Calculated properties

dyscrasite (Ag3Sb) in Pmm2, orthorhombic, (010) slab, top layer AgSb, then 2 Ag by DFT-r2SCAN -> vacuum work function 4.36 eV
orthorhombic scandium monosilicide in Pnma, orthorhombic, (001) slab, top layer Sc, then Si by DFT-r2SCAN -> vacuum work function 3.65 eV
BaAg2Sn2 in I4/mmm, (103) surface, ending in Ag over Sn by DFT-r2SCAN -> vacuum work function 3.62 eV
cubic Sr4MgFe3O12 in Im-3m, cubic, (211) slab, top layer a half layer of O, then a half layer of Sr2Fe2, O, 3 O (out of 4 O) and Sr2MgFeO2 by DFT-r2SCAN -> vacuum work function 6.05 eV